Q: What does linear response in r2SCAN give for Zr$_{4}$ZnGa$_{3}$ [Imm2, #44]?
A: The electron-phonon coupling λ is 0.48.